Computed values

At the DFT-r2SCAN level, Ga4S3SeTe2 in #8 shows a static dielectric constant of 8.5.